First-principles data

[ωB97X-D3(BJ)] reactant complex of the gas-phase ligand exchange Pt(acac)2 + Al(CH3)2Cl → Pt(acac)Cl + Al(acac)(CH3)2, singlet; acac: acetylacetonate: Pt–O distance (bond broken in the reaction) = 2.00 Å, Mayer bond order for the platinum–oxygen bond that undergoes cleavage in the reaction = 1.00, Al–Cl distance (bond broken in the reaction) = 2.18 Å, Mayer bond order for the aluminum–chlorine bond that undergoes cleavage in the reaction = 0.97, platinum–chlorine distance for the bond that the reaction forms = 4.71 Å, Mayer bond order for the platinum–chlorine bond established in the course of the reaction = 0.00